DFT results

According to transition-state theory on rev-vdW-DF2//r2SCAN+rVV10, the reaction C3H9Si* + H2 → C3H10Si + H* at a full inhibitor layer of (diethylamino)trimethylsilane (bound by SiMe3(NEt2) + H* → SiC3H9* + C4H11N; 2.7 per nm²) on amorphous Al2O3 surface with an OH density of 7.2 nm⁻² (1.11 nm² cell, gas at 10 Pa) (remark: r2SCAN+rVV10 missed its lab check on layers' densities and losses; one patch of a glass that a learned potential made; the slab has a lower form; with estimated vibrations) has a log10 of the first-order rate constant for reaction of the adsorbed species, in s⁻¹, at 250 °C of -11.3.
According to transition-state theory on optB88-vdW//r2SCAN+rVV10, the reaction [C2H3O2]* + AlMe2(OiPr) → Me* + [C2H3O2]AlMe(OiPr)* (AlMe2(OiPr) = isopropoxodimethylaluminium) at a full inhibitor layer of acetic acid (bound by AcOH → C2H3O2* + ½ H2; 7.4 per nm²), less one molecule per cell, on W (110), bare (1.48 nm² cell, gas at 10 Pa) (remark: not checked against measurements; with estimated vibrations) has a log10 of the first-order rate constant for reaction of the adsorbed species, in s⁻¹, at 250 °C of -10.9.
According to transition-state theory on HSE06-D3(BJ)//r2SCAN+rVV10, the reaction N-H* + AsH3 → N-AsH2* + H2 on amorphous Si2N2O with surface coverages of 1.7 nm⁻² for NH2, 3.4 nm⁻² for OH and 3.4 nm⁻² for NH (1.18 nm² cell, gas at 10 Pa) (remark: r2SCAN+rVV10 missed its lab check on sticking probabilities; its edge-sharing tetrahedra may be unusually reactive; one patch of a glass that a learned potential made; the slab has a lower form; with estimated vibrations) has a log10 of the first-order rate constant for reaction of the adsorbed species, in s⁻¹, at 250 °C of -10.2.
According to transition-state theory on rev-vdW-DF2//r2SCAN+rVV10, the reaction O-H* + Hf(MeCp)2Me(OMe) → O-Hf(MeCp)2(OMe)* + CH4 (Hf(MeCp)2Me(OMe) = methoxo(methyl)bis(methylcyclopentadienyl)hafnium) at a full inhibitor layer of bis(dimethylamino)dimethylsilane (bound by SiMe2(NMe2)2 + H* → SiC4H12N* + C2H7N; 2.1 per nm²), less one molecule per cell, on amorphous SiO2 with 4.1 OH per nm² (1.45 nm² cell, gas at 10 Pa) (remark: not checked against measurements; one patch of a glass that a learned potential made; the reference layer relaxed to a lower form; the slab has a lower form; with estimated vibrations) has a log10 of the first-order rate constant for reaction of the adsorbed species, in s⁻¹, at 250 °C of 0.2.
At the transition-state theory on optB88-vdW//r2SCAN+rVV10 level, the reaction Hf(NMe2)4 → Hf(NMe2)3* + NMe2* (Hf(NMe2)4 = tetrakis(dimethylamido)hafnium) at a full inhibitor layer of ethanol (bound by EtOH + OH* → C2H5O* + H2O; 5.6 per nm²), less one molecule per cell, on Cu2O(100) with bridging OH at an areal density of 5.6/nm², standing in for copper's native oxide (1.43 nm² cell, gas at 10 Pa) (remark: not checked against measurements; an unconfirmed saddle; with estimated vibrations) shows a log10 of the first-order rate constant for reaction of the adsorbed species, in s⁻¹, at 250 °C of -12.1.
According to transition-state theory on rev-vdW-DF2//r2SCAN+rVV10, the reaction O-H* + MoO2Cl2 → O-MoOCl2(OH)* on amorphous TiO2 with 4.1 OH per nm² (1.46 nm² cell, gas at 10 Pa) (remark: this method missed its lab check on sticking probabilities; a lower path may exist; one patch of a glass that a learned potential made; with estimated vibrations) has a log10 of the first-order rate constant for reaction of the adsorbed species, in s⁻¹, at 250 °C of 2.6.
According to transition-state theory on rev-vdW-DF2//r2SCAN+rVV10, the reaction RuO4 → RuO3* + O* at a full inhibitor layer of butylphosphonic acid (bound by BuPO3H2 → PC4H10O3* + ½ H2; 5.7 per nm²) on bare Ru(0001) (1.57 nm² cell, gas at 10 Pa) (remark: not checked against measurements; each molecule is taken to wait as the bound ion; from a constrained structure, not a true saddle; includes a rearrangement of the surface; the adsorbed precursor is ionized, so this holds only at about one per cell; the inhibitors move aside, over an unknown barrier; the reference layer relaxed to a lower form; the top may be a constrained point on the way into the layer; with estimated vibrations) has a log10 of the first-order rate constant for reaction of the adsorbed species, in s⁻¹, at 250 °C of -14.6.
At the transition-state theory on optB88-vdW//r2SCAN+rVV10 level, the reaction Ru(tmm)(CO)3 → C7H5O3Ru* + H* (by C-H scission; Ru(tmm)(CO)3 = tricarbonyl(trimethylenemethane)ruthenium) on amorphous WO3 slab with a surface OH density of 4.1 per nm², modeling the native oxide on tungsten (1.46 nm² cell, gas at 10 Pa) (remark: r2SCAN+rVV10 missed its lab check on sticking probabilities; one patch of a glass that a learned potential made; with estimated vibrations) shows a log10 of the first-order rate constant for reaction of the adsorbed species, in s⁻¹, at 250 °C of -5.9.
At the transition-state theory on rev-vdW-DF2//r2SCAN+rVV10 level, the reaction WCl5 → WCl4* + Cl* at a full inhibitor layer of butanethiol (bound by BuSH → C4H9S* + ½ H2; 5.6 per nm²) on bare TiN(100) (1.78 nm² cell, gas at 10 Pa) (remark: not checked against measurements; from a constrained structure, not a true saddle; the inhibitors move aside, over an unknown barrier; the reference layer relaxed to a lower form; the top may be a constrained point on the way into the layer; with estimated vibrations) shows a log10 of the first-order rate constant for reaction of the adsorbed species, in s⁻¹, at 400 °C of -9.3.
At the transition-state theory on optB88-vdW//r2SCAN+rVV10 level, the reaction [C6H5S]* + Ru(tmm)(CO)3 → [C6H5S]Ru(tmm)(CO)2* + CO (Ru(tmm)(CO)3 = tricarbonyl(trimethylenemethane)ruthenium) at a full inhibitor layer of benzenethiol (bound by PhSH + NH2* → C6H5S* + NH3; 3.4 per nm²) on amorphous Si3N4 with surface densities of 4.3 NH2 and 4.3 NH per nm² (1.16 nm² cell, gas at 10 Pa) (remark: not checked against measurements; a higher saddle may lie on the way; an unconfirmed saddle; its edge-sharing tetrahedra may be unusually reactive; one patch of a glass that a learned potential made; the slab has a lower form; with estimated vibrations) shows a log10 of the first-order rate constant for reaction of the adsorbed species, in s⁻¹, at 250 °C of -15.4.
At the transition-state theory on rev-vdW-DF2//r2SCAN+rVV10 level, the reaction SiMe3(NEt2) → SiMe3* + NEt2* (SiMe3(NEt2) = (diethylamino)trimethylsilane) on bare Cu(111) (0.88 nm² cell, gas at 10 Pa) (remark: this method missed its lab check on sticking probabilities; crowded by its periodic images; with estimated vibrations) shows a log10 of the first-order rate constant for reaction of the adsorbed species, in s⁻¹, at 250 °C of -5.7.
According to transition-state theory on optB88-vdW//r2SCAN+rVV10, the reaction aniline → C6H6N* + H* (by C-H scission) on clean (001) surface of C54-TiSi2 (1.57 nm² cell, gas at 10 Pa) (remark: r2SCAN+rVV10 missed its lab check on sticking probabilities; includes a rearrangement of the surface; the slab has a lower form; with estimated vibrations) has a log10 of the first-order rate constant for reaction of the adsorbed species, in s⁻¹, at 250 °C of 0.6.
According to transition-state theory on HSE06-D3(BJ)//r2SCAN+rVV10, the reaction Ru(acac)3 → Ru(acac)2* + acac* (Ru(acac)3 = tris(acetylacetonato)ruthenium) on amorphous Ta2O5 surface with an OH density of 4.7 nm⁻² (1.27 nm² cell, gas at 10 Pa) (remark: r2SCAN+rVV10 missed its lab check on sticking probabilities; a lower path may exist; crowded by its periodic images; one patch of a glass that a learned potential made; other bonds change too; the saddle may be that of another motion; the slab has a lower form; with estimated vibrations) has a log10 of the first-order rate constant for reaction of the adsorbed species, in s⁻¹, at 250 °C of -7.8.
According to transition-state theory on optB88-vdW//r2SCAN+rVV10, the reaction O-[C5H13O2Si]* + Ru(EtCp)2 → O-Ru(EtCp)* + [C5H13O2Si]EtCp* (Ru(EtCp)2 = bis(ethylcyclopentadienyl)ruthenium) at a full inhibitor layer of trimethoxy(propyl)silane (bound by Si(nPr)(OMe)3 + H* → SiC5H13O2* + CH4O; 2.3 per nm²), less one molecule per cell, on monoclinic ZrO2(-111), hydroxylated (4.5 bridging OH per nm²) (1.33 nm² cell, gas at 10 Pa) (remark: not checked against measurements; with estimated vibrations) has a log10 of the first-order rate constant for reaction of the adsorbed species, in s⁻¹, at 250 °C of -23.6.
According to transition-state theory on rev-vdW-DF2//r2SCAN+rVV10, the reaction MoOCl4 → MoCl4* + O* at a full inhibitor layer of butylphosphonic acid (bound by BuPO3H2 → PC4H10O3* + ½ H2; 5.9 per nm²) on Mo (110), bare (1.54 nm² cell, gas at 10 Pa) (remark: not checked against measurements; each molecule is taken to wait as the bound ion; from a constrained structure, not a true saddle; its electronic state is in doubt; other bonds change too; the adsorbed precursor is ionized, so this holds only at about one per cell; the inhibitors move aside, over an unknown barrier; the top may be a constrained point on the way into the layer; with estimated vibrations) has a log10 of the first-order rate constant for reaction of the adsorbed species, in s⁻¹, at 400 °C of -52.3.
According to transition-state theory on rev-vdW-DF2//r2SCAN+rVV10, the reaction Ru(tmm)(CO)3 → C7H5O3Ru* + H* (by C-H scission; Ru(tmm)(CO)3 = tricarbonyl(trimethylenemethane)ruthenium) at a full inhibitor layer of butanethiol (bound by BuSH → C4H9S* + ½ H2; 5.4 per nm²) on bare Pt(111) (1.67 nm² cell, gas at 10 Pa) (remark: not checked against measurements; a surface atom is drawn up, over an unknown barrier; from a constrained structure, not a true saddle; with estimated vibrations) has a log10 of the first-order rate constant for reaction of the adsorbed species, in s⁻¹, at 250 °C of -30.7.
At the transition-state theory on ωB97M-V//r2SCAN+rVV10 level, the reaction Si-H* + PH3 → Si-PH2* + H2 on H-passivated Si(100)-2×1 with each dimer atom bonded to one H (1.18 nm² cell, gas at 10 Pa) (remark: r2SCAN+rVV10 missed its lab check on sticking probabilities; with estimated vibrations) shows a log10 of the first-order rate constant for reaction of the adsorbed species, in s⁻¹, at 250 °C of -12.8.
At the transition-state theory on ωB97M-V//r2SCAN+rVV10 level, the reaction [C6H5S]* + Hf(NMe2)4 → NMe2* + [C6H5S]Hf(NMe2)3 (Hf(NMe2)4 = tetrakis(dimethylamido)hafnium) at a full inhibitor layer of benzenethiol (bound by PhSH + OH* → C6H5S* + H2O; 4.2 per nm²) on amorphous HfO2 surface with an OH density of 6.7 nm⁻² (1.19 nm² cell, gas at 10 Pa) (remark: not checked against measurements; from a constrained structure, not a true saddle; one patch of a glass that a learned potential made; with estimated vibrations) shows a log10 of the first-order rate constant for reaction of the adsorbed species, in s⁻¹, at 250 °C of -13.6.